compound  symmetry  system  method  remark  result  experimental value
Ga2AlP2As  P3m1  -  HSE06@PBE  -  calculated E$_{gap}$ 2.16 eV  -
rutile stannic oxide(100) surface  -  thickness t = 11.9 Å  r2SCAN  -  valence band maximum below the vacuum level 8.45 eV  SnO2 (P42/mnm): ionisation energy 8.6 eV
PbSnSe$_{2}$(11$\bar{2}$0) surface  #166  thickness t = 4.3 Å  revTPSS  -  calculated E$_{gap}$ 1.35 eV  -
SnGeO$_{4}$(110) surface  #109  thickness t = 4.7 Å  PBE  -  E$_{vac}$ − E$_{CBM}$ 6.19 eV  -
Sn$_{3}$Si$_{2}$Ge  #119  -  PBEsol  -  density 4.913 g/cm³; average nearest-neighbor distance 2.568 Å; a 4.246 Å; lattice parameter c 18.18 Å; average nearest-neighbor distance around Ge (CN = 4) 2.489 Å; average nearest-neighbor distance around Si (CN = 4) 2.540 Å  -
perovskite potassium magnesium trifluoride  #221  neutral K vacancy, supercell of 40 atoms  PBE+D3  -  calculated maximum bandgap in the neighbourhood of the Fermi energy 7.382 eV; calculated HOMO-LUMO gap 0.000 eV  -
In$_{2}$Al$_{3}$GaSe$_{4}$S$_{2}$  -  sheet  r2SCAN  doubtful  valence band maximum below the vacuum level 6.10 eV  -
ScNb3Re2  Cm  Mg substituting for Sc, 1 in 6  PBE  -  a 9.295 Å; unit cell dimension b 5.297 Å; lattice parameter c 5.469 Å; avg. dopant–NN distance (16 neighbors) 3.173 Å; relative change in mean atomic volume -0.295 %  -
indium monochloride (InCl)  #63  (001) facet, thickness t = 9.0 Å  PBE  doubtful: it includes the strain energy of another functional's geometry  surface energy γ 0.10 J m⁻²  -
nickel (Ni)  -  -  r2SCAN  -  magnetic moment 0.73 μ_B/atom  saturation moment per atom 0.62 μB (0 K)
Al$_{6}$As$_{4}$SbP  #8  -  PBE  -  calculated E$_{gap}$ 1.29 eV  -
Pb$_{6}$Se$_{2}$STe$_{3}$  #8  -  GFN1-xTB (tight binding)  -  V/N 27.4 Å³/atom  -